## Al5CoPd3Pt (space group Pmm2)
MACE-MPA-0 (machine-learned potential) results
remark: without LO-TO splitting
ω_max(Γ): 332 cm^-1

## Rb2MoF6 (space group P-3m1)
HSE12s results
remark: doubtful: the cells may be in different spin or electronic states, so their differences needn't come from the stated change
maximum local spin moment: 1.757 Bohr magnetons

## C28H22O2S4 (space group P2_1/c), at p = 1 GPa
rVV10 results
theoretical Eg: 1.00 eV

## Rh2CuAl4 (space group R-3m)
MACE-MPA-0 (machine-learned potential) results
lowest Γ-point phonon frequency excluding acoustic modes (imaginary reported as negative): 78.57 cm^-1

## CaInVF6 (space group P312), uniaxial strain ε = +2% along [0001]
HSE06 results
a: 5.720 Å
c-axis length: 5.905 Å
density: 3.174 g cm⁻³
mean nearest-neighbour (NN) spacing: 2.087 Å
distance from vanadium to the closest atom in its first coordination shell: 1.954 Å
longest V bond length in the first coordination shell: 1.954 Å

## CrFeCo4Al2 (space group R-3m)
r2SCAN results
ΔEf: -0.31 eV/atom

## PbHfS3 (space group R3c)
GLLB-SC results
harmonic mean of the directional hole effective masses: 0.766 m_e

## platinum (Pt) (space group R-3m), (0001)-plane biaxial strain: +1%
HSE06 results
theoretical Eg: 0.00 eV
observed: unstrained Pt (Fm-3m): band gap 0 eV (a metal, no gap)

## CaV2O6 (space group C2/m), -1.2% biaxial strain in the (001) plane
HSE06 results
theoretical Eg: 4.51 eV

## U2RhCd8 (space group P4/mmm)
PBEsol results
N(E) within ~0.4 eV of EF: 1.114 states/eV per atom

## Zr6CAs (space group R-3)
MS-B86bl results
ΔEf: -0.42 eV/atom

## stannite-type CuMn2InSe4
PBEsol results
CBM effective mass: 0.26 m_e

## InGa3AsP3 (space group Amm2)
PET-OMat-S (machine-learned potential) results
V/N: 23.0 Å3/atom

## C6Al2Cl10N2S4 (space group P-1)
rVV10 results
lowest Γ-point phonon frequency excluding acoustic modes (imaginary reported as negative): 37.34 cm^-1

## C8H18N2Te4 (space group C2/m), at p = 1 GPa
rev-vdW-DF2 results
CBM effective mass: 1.45 m_e

## Al3PBi2 (space group P4/mmm)
r2SCAN results
N(E) within ~0.2 eV of EF: 0.432 states/eV per atom